Computed values

Formula & System & Functional & Remark & Result \\
\hline
SiFI2 adsorbate on IrSi(011) with Si termination, indexed with axes b < a < c & - & rev-vdW-DF2 & some starts fell apart, so it may be short-lived & nearest surface Ir distance from adsorbate Si 2.27 Å; nearest surface Si distance from adsorbate I 2.75 Å; length of the F–Si bond in the adsorbed state 1.61 Å; longest Si–I bond in the adsorbed species 2.67 Å \\
SiH$_3$ on O-precovered Ir(111) (quarter monolayer, fcc hollows, 2×2 periodicity) & coverage 0.98 per nm², intact & r2SCAN+rVV10 & at best metastable, as a reacted form is lower in r2SCAN+rVV10 & minimum Si-Ir distance between adsorbate Si and surface Ir 2.39 Å; largest change in Si-H bond length on adsorption 0.007 Å \\